Simulation summary

At the DFT-HSE06 level, substitutional La on the Zr site next to substitutional La on the Zr site in ordered Hf₀.₅Zr₀.₅O₂ in Pc (polar orthorhombic phase, Hf and Zr in alternate (001) planes, charge -1, spin 1/2, about C1 symmetry, nucleus: O with 1 O at 2.06 Å, 1 Hf at 2.08 Å, 1 Zr at 2.12 Å and 1 La at 2.30 Å, with the most spin) (remark: this charge is never the stable one) shows a ¹⁷O Fermi contact term of -61.8 MHz, a ¹⁷O anisotropic hfi parameter (A∥ − a)/2 of -86.2 MHz, an electric quadrupole interaction constant eQV_zz/h of O-17 of -8.78 MHz, a ηQ of 0.42, a N↑ − N↓ in the atom's Voronoi cell of 0.521 electrons and a s-orbital spin population in the atom's PAW sphere of 0.011 electrons.

According to r2SCAN on HSE06 geometries, a vacant Y site next to interstitial H in cubic yttrium(III) oxide (charge -1, spin 1/2, on the Y site with 6 O at a mean 2.28 Å, about C1 symmetry, nucleus: O with 4 Y at 2.28 to 2.35 Å, 2.81 Å from the atom with the most spin) (remark: this charge is never the stable one; in a test radical the isotropic part was over 25% off the all-electron value) has a ¹⁷O Fermi contact term of -18.1 MHz and a ¹⁷O anisotropic hfi parameter (A∥ − a)/2 of -14.9 MHz.

According to DD-PBE0 on HSE06 geometries, substitutional Zr on the Si site next to interstitial K in α-quartz silicon dioxide (charge 0, spin 1/2, about C1 symmetry, nucleus: O with 1 Si at 1.58 Å and 1 Zr at 1.98 Å, 1.98 Å from the atom with the most spin) (remark: this charge is never the stable one) has a ¹⁷O Fermi contact term of 0.75 MHz, a ¹⁷O anisotropic hfi parameter (A∥ − a)/2 of -2.57 MHz, an electric quadrupole interaction constant eQV_zz/h of O-17 of -2.97 MHz and a N↑ − N↓ in the atom's Voronoi cell of 0.044 electrons.

At the PBEsol on HSE06 geometries level, substitutional Ta on the Hf site next to substitutional Y on the Hf site in o-hafnium dioxide in Pca2₁ (charge -1, spin 1/2, about C1 symmetry, nucleus: O with 1 Ta at 2.05 Å and 2 Hf at 2.12 to 2.15 Å, 2.05 Å from the atom with the most spin) (remark: the electron may be partly the host's own) shows a ¹⁷O Fermi contact term of 4.07 MHz, a ¹⁷O anisotropic hfi parameter (A∥ − a)/2 of -3.64 MHz, an electric quadrupole interaction constant eQV_zz/h of O-17 of 2.34 MHz and a N↑ − N↓ in the atom's Voronoi cell of 0.043 electrons.

At the PBEsol on HSE06 geometries level, substitutional Si on the Al site next to substitutional Si on the Al site in theta-aluminium oxide (charge -1, spin 1/2, on the Al site with 4 O at a mean 1.77 Å and the Al site with 6 O at a mean 1.93 Å, about Cs symmetry, nucleus: O with 1 Si at 1.70 Å and 2 Al at 1.82 to 1.88 Å, 1.7 Å from the atom with the most spin, mean of 2 alike) (remark: this charge is never the stable one) shows a ¹⁷O Fermi contact term of -92.6 MHz, a ¹⁷O anisotropic hfi parameter (A∥ − a)/2 of -11.0 MHz, an electric quadrupole interaction constant eQV_zz/h of O-17 of 3.25 MHz and a N↑ − N↓ in the atom's Voronoi cell of 0.080 electrons.

According to PBEsol on HSE06 geometries, substitutional vanadium on the Hf site in tetragonal hafnium orthosilicate (HfSiO₄) in I4₁/amd (charge 0, spin 1/2, about D2d symmetry, nucleus: O with 1 Si at 1.63 Å, 1 V at 2.05 Å and 1 Hf at 2.27 Å, 2.05 Å from the atom with the most spin, mean of 4 alike) has a ¹⁷O Fermi contact term of 7.99 MHz, a ¹⁷O anisotropic hfi parameter (A∥ − a)/2 of -3.81 MHz and a N↑ − N↓ in the atom's Voronoi cell of 0.017 electrons.

According to DD-PBE0 on HSE06 geometries, substitutional Al on the Zr site next to substitutional F on the O site in baddeleyite (zirconium oxide) (charge +1, spin 1/2, on the O site with 3 Zr at a mean 2.09 Å, about C1 symmetry, nucleus: O with 4 Zr at 2.15 to 2.32 Å, 2.55 Å from the atom with the most spin) (remark: a lower, rearranged state exists) has a ¹⁷O Fermi contact term of -5.31 MHz, a ¹⁷O anisotropic hfi parameter (A∥ − a)/2 of -3.91 MHz, an electric quadrupole interaction constant eQV_zz/h of O-17 of -0.86 MHz and a N↑ − N↓ in the atom's Voronoi cell of 0.020 electrons.

According to r2SCAN on HSE06 geometries, substitutional Cr on the Ti site in tetragonal strontium titanium oxide in I4/mcm (charge 0, spin 1, about C1 symmetry, nucleus: O with 1 Cr at 1.80 Å, 1 Ti at 2.14 Å and 4 Sr at 2.71 to 2.80 Å, 1.8 Å from the atom with the most spin) (remark: some of the distortion may be the host's own; in a test radical the isotropic part was over 25% off the all-electron value) has a ¹⁷O Fermi contact term of 1.67 MHz and a ¹⁷O anisotropic hfi parameter (A∥ − a)/2 of -6.91 MHz.

At the DFT-HSE06 level, substitutional Ni on the Ge site in rutile germanium oxide (charge -2, spin 1, about D2h symmetry, nucleus: O with 3 Ge at 1.86 to 1.90 Å, 4.38 Å from the atom with the most spin, mean of 2 alike) shows a ¹⁷O Fermi contact term of -4.30 MHz, a ¹⁷O anisotropic hfi parameter (A∥ − a)/2 of -0.35 MHz, an electric quadrupole interaction constant eQV_zz/h of O-17 of 7.70 MHz, a ηQ of 0.12, a N↑ − N↓ in the atom's Voronoi cell of 0.003 electrons and a s-orbital spin population in the atom's PAW sphere of 0.001 electrons.

At the PBEsol on HSE06 geometries level, In on Ga's site next to interstitial O in beta-Ga2O3 in C2/m (charge -1, spin 1/2, on the Ga site with 6 O at a mean 2.00 Å, about C1 symmetry, nucleus: O with 2 Ga at 2.02 to 2.10 Å, 2 O at 2.15 to 2.16 Å and 1 In at 2.29 Å, part of the defect and with the most spin) (remark: this charge is never the stable one) shows a ¹⁷O Fermi contact term of -24.0 MHz, a ¹⁷O anisotropic hfi parameter (A∥ − a)/2 of -92.7 MHz, an electric quadrupole interaction constant eQV_zz/h of O-17 of -7.46 MHz and a N↑ − N↓ in the atom's Voronoi cell of 0.564 electrons.

At the r2SCAN on HSE06 geometries level, Zn on Ga's site next to a vacancy of O in InGaZnO4 in P2/m (Ga and Zn ordered in rows, charge 0, spin 1/2, on the O site with 2 Ga and 2 Zn at a mean 1.99 Å, about Cs symmetry, nucleus: O with 2 Ga at 1.87 to 1.95 Å and 2 Zn at 2.05 to 2.21 Å, 2.21 Å from the atom with the most spin, mean of 2 alike) (remark: this charge is never the stable one; in a test radical the isotropic part was over 25% off the all-electron value) shows a ¹⁷O Fermi contact term of -56.7 MHz and a ¹⁷O anisotropic hfi parameter (A∥ − a)/2 of -5.47 MHz.

According to PBEsol on HSE06 geometries, substitutional Mn on the Sn site in rutile stannic oxide (charge 0, spin 3/2, about D2h symmetry, nucleus: O with 3 Sn at 2.06 to 2.08 Å, 4.62 Å from the atom with the most spin, mean of 2 alike) has a ¹⁷O Fermi contact term of 0.28 MHz, a ¹⁷O anisotropic hfi parameter (A∥ − a)/2 of 0.23 MHz, an electric quadrupole interaction constant eQV_zz/h of O-17 of 6.71 MHz and a N↑ − N↓ in the atom's Voronoi cell of -0.003 electrons.

According to DD-PBE0 on HSE06 geometries, substitutional Ga on the Ti site next to a vacant O site in rutile titania in P4₂/mnm (charge 0, spin 1/2, about C1 symmetry, nucleus: O with 3 Ti at 1.84 to 2.02 Å, 2.02 Å from the atom with the most spin) (remark: the defect's images may have set the spin's place) has a ¹⁷O Fermi contact term of 5.58 MHz, a ¹⁷O anisotropic hfi parameter (A∥ − a)/2 of -2.69 MHz, an electric quadrupole interaction constant eQV_zz/h of O-17 of -1.25 MHz and a N↑ − N↓ in the atom's Voronoi cell of 0.014 electrons.